{"compound": "ZnMgSr", "space_group": "P-6m2", "system": "(11-20) surface plane, 4.8 Å thick film", "method": "HSE06", "remark": "doubtful", "DOS near EF (about ±0.2 eV) [states/eV per atom]": 0.757}
{"compound": "Ga6ZnCa2", "space_group": "C2/m", "system": "(110) surface plane, 5.0 Å thick film", "method": "HISS", "remark": "doubtful", "DOS near EF (about ±0.2 eV) [states/eV per atom]": 0.294}
{"compound": "CoCuSnBi", "space_group": "P3m1", "system": "(11-20) surface, 6.1 Å film", "method": "HSE12", "DOS near EF (about ±0.2 eV) [states/eV per atom]": 0.369}
{"compound": "Co3Fe2", "system": "thin film exposing the (0001) face, ≈8-Å-thick layer, film plane {111} in the underlying cubic frame, outermost Co exchanged for Ni", "method": "PBEsol+SOC", "DOS near EF (about ±0.2 eV) [states/eV per atom]": 0.945, "maximum local spin moment [μB]": 2.761, "largest single-atom μ_orb (magnitude) [μB]": 0.070}